Computed values

tetragonal TaCuGa2 (space group P4/mmm, #123) was studied in revTPSS, where its density equals 11.12 g/cm³ and its N(E_F) equals 0.21 per eV per atom. Within a learned potential, on slabs that it relaxed and DFT didn't, Zr3Ta3N (space group Fd-3m) is found to have a Wulff-averaged surface energy from slabs optimized by a machine learning interatomic potential without DFT relaxation of 2.273 J m-2, a Wulff area fraction of the main facet family from slabs relaxed with a machine-learning potential but not with DFT of 41 %, a Wulff shape flatness (MLIP-relaxed slabs, no DFT relaxation) of 1, an elongation of the Wulff construction from slabs optimized with a machine learning interatomic potential but not with DFT of 1 and a sphericity Ψ of the Wulff construction from slabs optimized with a machine-learned interatomic potential and not with DFT of 0.97. Within DFT (r2SCAN), Rh8Zn5B4 (space group Cmmm) is found to have a density of 9.78 g/cm³, a formation energy ΔE_cp relative to the most competing phases of 5 meV atom⁻¹, a cohesive energy of the solid of 4.92 eV/atom and a N(E_F) of 0.23 per eV per atom. Within DFT (r2SCAN), rhombohedral AgZnAl2 (space group R3m, #160) (partner: Al(111), face: (1 0 4)) is found to have a r²SCAN adhesion energy per unit area on aluminum (111) of 1.63 J m-2 and a W_ad/W_coh with Al(111) (r2SCAN) of 0.86. Within r2SCAN+rVV10, against HSE06's band edges, chromium substituting for indium in rhombohedral ZnInAsSe (space group R3m, #160) is found to have a donor transition level below the conduction band minimum of 0.91 eV and a depth of the defect's deepest level from the nearer band edge of 0.12 eV. A neutral O vacancy in orthorhombic CrVO4 (space group Cmcm) (O-rich) was studied in r2SCAN+U, where its defect formation energy equals 4.8 eV. Within r2SCAN+rVV10, rhombohedral Y4Cd3In (space group R-3m, #166) is found to have a calculated bandgap energy of 0.0 eV. Within r2SCAN+rVV10, cubic Na6O(SO4)2 (space group Fm-3m, #225) is found to have a shear modulus μ of 25 GPa and a Young's modulus of 64 GPa.